First-principles data

RPBE run on molybdenum (Mo) (space group Im-3m, #229), migration of the In_{Mo}–V_{Mo} pair, path: the lowest for long-range travel (remark: the same calculation in PBEsol missed its lab check) finished: migration volume (positive if pressure raises the barrier) = 0.4 Å³, slope of the migration barrier with tensile biaxial strain in the (110) plane (minimum over orientations) = -55 meV/%, slope of the migration barrier with tensile biaxial strain in the (110) plane (maximum over orientations) = 56 meV/%, slope of the migration barrier with tensile strain under uniaxial stress along [100] (minimum over orientations) = -8 meV/%, slope of the migration barrier with tensile strain under uniaxial stress along [100] (maximum over orientations) = 7 meV/%